Computed values

When a Zn atom (bonded to 4 O; 3.38 Å from the defect) at interstitial H (charge -1; as H on metal; nearest metals Zn at 1.7 Å, In at 2.0 Å, Ga at 3.0 Å, In at 3.3 Å and Zn at 3.4 Å) in a-In–Ga–Zn–O with cation ratio In:Ga:Zn = 3:2:1 is calculated with r2SCAN (remark: not checked against measurements; a learned potential made the glass; usually not the lowest form at this charge; includes a lasting rearrangement of the glass; without the cell's charged background, about 0.2 eV higher per unit of positive charge; with the core hole its sign may differ), the initial-state Zn 1s binding-energy shift (relative to its element's mean in the defect-free film) is -0.37 eV and the initial-state Zn 1s binding-energy shift (relative to the same atom without the defect) is 0.20 eV.